[DFT (r2SCAN)] TiAlGe (space group Cmmm): density = 5.18 g cm⁻³, atomization energy per atom = 4.40 eV atom⁻¹, D(E_F) = 0.56 per eV per atom
[DFT (LDA)] U8VMo2Tc (space group Pmmm): bulk elastic modulus = 212 GPa
[r²SCAN+U] TaVO5 (space group P4/n): ε_s = 22.7
[hybrid DFT (HSE06)] Ac2Ti2O7 (space group Pnma): computed direct gap E_g^dir = 4.33 eV